Task: estimate the optB88-vdW//rev-vdW-DF2 result for cyclo[CH(SiCl)CHCHCHCH]* → cyclo[CH(Si)CHCHCHCH]* + Cl* on the Si-terminated (110) surface of Mo<sub>3</sub>Si (remark: the same calculation in rev-vdW-DF2 missed its lab check).
Answer: activation barrier from the adsorbed reactant 0.52 eV

Task: estimate the r²SCAN+rVV10//rev-vdW-DF2 result for the surface reaction cyclo[C(CH<sub>2</sub>CH<sub>3</sub>)(SiH<sub>2</sub>)CHCHCHCH](ads) → EtCp(ads) + SiH<sub>2</sub>(ads) on NiSi(111) with mixed Ni/Si termination (remark: the same calculation in rev-vdW-DF2 missed its lab check; a lower path, on which other bonds change too, may exist).
Answer: activation barrier from the adsorbed reactant 1.07 eV

Q: What does r²SCAN+rVV10//rev-vdW-DF2 give for the reaction Ni(Cp)* → Ni(cyclo[CCHCHCHCH])* + H* on Al/Ni-terminated NiAl(110) precovered with 3.2 I per nm² (0.94 nm² cell) (remark: the same calculation in rev-vdW-DF2 missed its lab check on clean surfaces' barriers; the barrier may be too high, as the path starts above the reactants' lowest state)?
A: The activation barrier from the adsorbed reactant is 2.01 eV and the reverse activation barrier from the separately adsorbed products is 1.10 eV.

Q: What does RPBE//rev-vdW-DF2 give for MoO<sub>2</sub>I<sub>2</sub>(ads) → MoOI<sub>2</sub>(ads) + O(ads) on Mo(110) at a B precoverage of 23.2 nm⁻² (1.12 nm² cell) (remark: the path may rise further; only an estimate, as no saddle converged)?
A: The activation barrier from the adsorbed reactant is 0.41 eV and the energy of the transition state relative to the gas-phase reactant is -0.03 eV.

Q: What does r²SCAN+rVV10//rev-vdW-DF2 give for the surface reaction cyclo[CH(SiCl<sub>2</sub>)CHCHCHCH]* → cyclo[CH(SiCl)CHCHCHCH]* + Cl* on a δ-Ni<sub>2</sub>Si(100) surface terminated by Ni (axes chosen so that b < a < c) (remark: the same calculation in rev-vdW-DF2 missed its lab check)?
A: The activation barrier from the adsorbed reactant is 0.34 eV.

Task: estimate the RPBE//rev-vdW-DF2 result for Ru(C<sub>2</sub>H<sub>5</sub>)(CO)(a) → Ru(C<sub>2</sub>H<sub>5</sub>)(a) + CO(a) on the ruthenium (10-11) surface (remark: the top lies below the separated reactants or products).
Answer: activation barrier from the adsorbed reactant -0.12 eV

Q: What does optB88-vdW//rev-vdW-DF2 give for the elementary step *HI → *H + *I on the Si-terminated (10-12) surface of NbSi<sub>2</sub> (remark: the same calculation in rev-vdW-DF2 missed its lab check; the surface itself rearranges)?
A: The activation barrier from the adsorbed reactant is 0.10 eV and the energy of the transition state relative to the gas-phase reactant is -0.27 eV.

Q: What does rev-vdW-DF2 give for Cl transfer from adsorbed SiClF<sub>3</sub> to the Mo/Si-terminated tetragonal MoSi<sub>2</sub>(110) surface to give SiF<sub>3</sub>* and Cl* (remark: this method missed its lab check)?
A: The activation barrier from the adsorbed reactant is 0.36 eV and the energy of the transition state relative to the gas-phase reactant is -0.10 eV.